HISS + one-dimensional multiphonon theory with HSE06 coupling gives a pair made of H in an interstitial position and substitutional N on the O site (H$_\text{i}$–N$_\text{O}$) in monoclinic hafnium(IV) oxide [P2$_{1}$/c, No. 14] (3-fold Hf-coordinated O site, mean distance 2.08 Å, total magnetic moment 1 μB for q = +3 and 0 μB for q = +2, metastable configuration for q = +2) (remark: one charge is never the lowest (negative U); it has rearranged away from the named sites; the pair isn't bound at some charges; the host also self-traps holes; the repulsion is overstated; such values missed their lab check badly, and real capture can be far faster) a direct multiphonon hole capture cross-section at 300 K, charge state +2 of 8.2e-22 cm².
DD-r2SCAN + one-dimensional multiphonon theory with HSE06 coupling gives substitutional Ti on the Si site (Ti$_\text{Si}$) in 4H-carborundum (at the k site of Si, total magnetic moment 0 μ_B for q = 0 and 1 μ_B for q = -1) (remark: such values missed their lab check badly, and real capture can be far faster) a σ$_{n}$ (direct multiphonon, 300 K, q = 0) of 1e-16 cm².
DD-r2SCAN + one-dimensional multiphonon theory with HSE06 coupling gives Pt in an interstitial position (Pt$_\text{i}$) in hexagonal gallium mononitride (total magnetic moment 1 μB for q = +1 and 0 μB for q = 0) (remark: other routes probably dominate; depends on where the coupling is taken; such values missed their lab check badly, and real capture can be far faster) a σ$_{n}$ (direct multiphonon, 300 K, q = +1) of 4.3e-23 cm².
DD-r2SCAN + one-dimensional multiphonon theory with HSE06 coupling predicts that substitutional Zn on the Si site (Zn$_\text{Si}$) in beta-trisilicon tetranitride (total magnetic moment 2 μB for q = 0 and 1 μB for q = -1) (remark: from an extrapolated curve; near or past the s-wave limit, so it only shows fast capture; such values missed their lab check badly, and real capture can be far faster) has a direct multiphonon hole capture cross-section at 300 K, charge state -1 of 6.5e-13 cm².